formula, symmetry, case, method, remark, result
amorphous In-Ga mixed oxide with a molar In-to-Ga ratio of 3:1, -, "O atom (bonded to 3 In and 1 Ga; 2.70 Å from the defect) at interstitial H (charge -1; as a hydroxyl; nearest metals In at 2.4 Å, In at 2.6 Å, In at 2.8 Å, In at 2.8 Å and In at 3.5 Å)", r2SCAN meta-GGA, "such values missed their lab check; a learned potential made the glass; it may ionize in a larger cell; metals trap two of the electrons, and in HSE06 such forms are almost never as stable as charge +1; includes a lasting rearrangement of the glass", C_Q (e²qQ/h) of ¹⁷O 2.92 MHz; η (EFG) 0.47
hydrogenated amorphous silicon carbonitride (SiCN:H) with 21% H (modelled as Si46N32C26H28), -, "reaction Si-H + H2 → Si-H + H2 of one molecule with one Si-H bond, at one 1.47 Å bond picked for a low transition state, with the attacked Si bonded to 1 H, 2 N and 1 C, and the leaving H to 1 Si", PBE0-D3(BJ) on r2SCAN+rVV10 geometries, the glass is a bond-switching model; this glass's gap and easiest reactions may be those of defects; the highest of 2 saddles; the H passes by way of another atom, computed electronic gap of the cell at k = 0 in the transition state (TS) 4.50 eV
monoclinic Ga2O3, -, "C dopant on an O site next to a Zn dopant on a Ga site (C_{O}–Zn_{Ga}), in its lowest form at each charge", r2SCAN meta-GGA, the pair may not be bound; not checked against measurements, "V_rel (q = -1, EF = VBM) 9.0 Å^3; relaxation volume for q = -1, EF at the CBM 1.8 Å^3; change in formation energy per unit tensile biaxial strain in the (001) plane for charge state -1 with the Fermi level at the valence band maximum -303 meV/%; dE_f/dε (uniaxial stress ∥ [100], tensile ε > 0, q = -1, EF = E_VBM) -111 meV/%"
amorphous InGaZnO4, -, "Ga atom (neighbours O at 1.83, 1.83 and 1.87 Å; nearest metal Zn at 2.91 Å; 2.07 Å from the defect) at an O vacancy holding one H (charge 0; as H on metal; the missing O was bonded to 1 Ga and 3 Zn; nearest metals Zn at 1.7 Å, Zn at 1.9 Å, Ga at 2.1 Å, Zn at 2.2 Å and In at 3.4 Å)", r2SCAN meta-GGA, not checked against measurements; a learned potential made the glass; it may ionize in a larger cell; this method's Ga and In couplings were 30 to 70% too small in two measured radicals; the isotropic part lacks core polarization; this form is never the stable one in HSE06, isotropic average Tr(A)/3 of the ⁶⁹Ga hyperfine tensor 504 MHz; ⁶⁹Ga hyperfine tensor eigenvalue closest to zero 471 MHz; principal value of A(⁶⁹Ga) with the second-largest magnitude 474 MHz; largest-magnitude ⁶⁹Ga A-tensor principal component 565 MHz
the reaction Ta(CH3)2(NH2)Cl2* → Ta(CH3)2(NH)Cl2* + H* on N-terminated ε-TaN(10-11), -, -, harmonic transition-state theory on RPBE//rev-vdW-DF2, "the barrier may be far too high, as the path may not begin at the reactant's lowest pose", "log10 of the reverse rate constant in s⁻¹ at 300 °C, per site at unit coverages -4.5"
amorphous In-Ga-Zn-O (In:Ga:Zn = 3:1:1), -, nearest metal to an H on metal at an O vacancy holding one H (charge +1), HSE06 on r2SCAN geometries, such values missed their lab check; a learned potential made the glass; some sites include a lasting rearrangement of the glass, "magnitude of the ⁷¹Ga quadrupole coupling constant C_Q, averaged over 8 sites where the metal is Ga 17.6 MHz; smallest magnitude of the ⁷¹Ga quadrupole coupling constant C_Q over 8 sites where the metal is Ga 6.8 MHz; maximum absolute ⁷¹Ga quadrupolar coupling constant C_Q among 8 sites where that atom is Ga 33.0 MHz; std. dev. (1σ) of abs(C_Q) for ⁷¹Ga over 8 sites where the atom is Ga 8.3 MHz; site-averaged size of the nuclear quadrupole coupling constant C_Q of ⁷¹Ga over 3 sites with 3 O and 1 H neighbors 17.5 MHz; site-averaged size of the nuclear quadrupole coupling constant C_Q of ⁷¹Ga over 5 sites with 4 O and 1 H neighbors 17.7 MHz"
otherwise H-covered GaN(0001), -, "reaction NH3(g) + CH3* → NH2* + CH4(g) (exchange with a surface group; the molecule's H atom bonds to the surface group's C atom, and the rest of the molecule stays on the surface) at a surface Al atom next to Ga, H on three top atoms in four, a neighbouring Ga bears H, 1.05 nm² cell", transition-state theory on ωB97M-V//r2SCAN+rVV10, not checked against measurements, "base-10 logarithm of the per-site rate (s⁻¹, per free site) of barrier crossing from the gas at 1 Torr and 900 °C 4.6; base-10 logarithm of the per-site rate (s⁻¹, per free site) of barrier crossing from the gas at 1 Torr and 1100 °C 4.3; log10 k (s⁻¹) for barrier crossing from the adsorbed state, 700 °C 6.3; log10 k (s⁻¹) for barrier crossing from the adsorbed state, 900 °C 7.5; log10 k (s⁻¹) for barrier crossing from the adsorbed state, 1100 °C 8.3"
V_C near the SiO2/4H-SiC(1-100) interface, -, "5.6 Å into the 4H-SiC from interface 1, at a site bonded to 4 Si", HSE06 hybrid DFT, one site in one model; this method missed its lab check, "(-1/-2) charge transition level above the VBM of 4H-SiC 2.74 eV; -1/-2 charge-transition level with respect to the 4H-SiC CBM, positive below it 0.39 eV; Et − Ev (-1/-2), a-SiO2 4.90 eV; depth of the (-1/-2) defect level below the conduction band edge of amorphous SiO2 2.57 eV"
Ge(111) covered by 1 ML H (one per top Ge atom), -, "etch step I(g) → I (on the site's own Ge), with none of the surface's bonds parted (the first reaction of I• near the Ge-Ge back bond of (*Ge)3GeI), 1.25 nm² cell", RPBE//r2SCAN+rVV10, r2SCAN+rVV10 missed its lab check on barriers; a barrierless path may exist; a lower path may exist; another bond may react more easily; its electronic state is in doubt; semilocal DFT tends to lower or remove radicals' barriers; the product is barely a minimum; the saddle may be that of another motion, reverse reaction barrier 0.02 eV
an O vacancy near the interface of orthorhombic Hf0.5Zr0.5O2(100) on amorphous Al2O3, -, "4.6 Å into the orthorhombic Hf0.5Zr0.5O2 from interface 2, at a site bonded to 1 Hf + 2 Zr", HSE06 hybrid DFT, one site in one model; this method missed its lab check, "isotropic part of the 91Zr hyperfine tensor at the atom with the largest spin, charge state -1 36.5 MHz"
anatase TiO2, I41/amd, "Co dopant on a Ti site (Co_{Ti}), net spin 4 μB at charge -1 and 3 μB at charge -2", HSE06 hybrid DFT, the host also self-traps holes; such values missed their lab check, luminescence band width at 0 K for capture of a hole by the defect with charge -2 0.56 eV
gas-phase addition WO2Cl2 + SiH3N(CH3)2 → WO(N(CH3)2)(SiH3O)Cl2, -, -, ωB97X-D3(BJ), -, net charge on the W atom in reactant 1 by Hirshfeld partitioning 0.78 e; separation between the Si and N atoms of the second reactant's reacting bond 1.72 angstrom; MBO of the reacting Si–N bond in reactant 2 1.11; Hirshfeld (stockholder) charge of silicon in the second reactant 0.34 e
GaN, -, "W dopant on a Ga site (W_{Ga}), charge +1, 2 unpaired electrons, no free-carrier scattering, 1e20 defects/cm³", PBEsol (partly with r2SCAN force constants) + T-matrix and Boltzmann transport, "the same calculation in r2SCAN missed its lab check on dopants that give free carriers; the defect's scattering is probably a little low; leaves out scattering by the defect's spin or reorientation; from a small supercell, whose images affect the defect strongly", average phonon-defect scattering rate at 1 THz 0.32 ns⁻¹; average phonon-defect scattering rate at 1.5 THz 2.8 ns⁻¹; average phonon-defect scattering rate at 2 THz 45 ns⁻¹; average phonon-defect scattering rate at 3 THz 160 ns⁻¹; average phonon-defect scattering rate at 4 THz 51 ns⁻¹; average phonon-defect scattering rate at 6 THz 44 ns⁻¹
elementary step MoO(OH)Br2* → MoOBr2* + OH* over Mo/Si-terminated MoSi2(110) (tetragonal phase), -, -, optB88-vdW//rev-vdW-DF2, this method puts whole depositions too far uphill, "surface reaction energy ΔE, each adsorbate in its own cell 0.01 eV"
amorphous In-Ga-Zn-O (In:Ga:Zn = 3:2:1), -, "In atom (bonded to 6 O; 3.40 Å from the defect) (the lower in shift of 2 such) at an O vacancy holding one H (charge +1; as H on metal; the missing O was bonded to 2 In and 1 Ga; nearest metals In at 1.9 Å, In at 2.1 Å, Ga at 2.7 Å, Ga at 3.1 Å and Ga at 3.4 Å)", r2SCAN meta-GGA, "not checked against measurements; a learned potential made the glass; without the cell's charged background, about 0.2 eV higher per unit of positive charge; with the core hole its sign may differ", initial-state indium 1s core-electron binding energy minus its mean value in the film without defects -0.49 eV; initial-state chemical shift of the In 1s XPS binding energy from the same atom's defect-free value -0.09 eV
alpha-Al2O3, -, "vanadium dopant on an Al site, net spin 2 μB at charge 0 and 3 μB at charge -1", HSE06 hybrid DFT, such energies were too low in their lab check, "vertical transition energy for radiative electron capture, initial charge state 0 1.87 eV; vertical optical ionization energy, electron to the conduction band, initial charge state -1 4.19 eV; vertical photoluminescence energy for hole capture at charge -1 3.93 eV; Franck-Condon photoionization energy for hole release from charge 0 6.25 eV"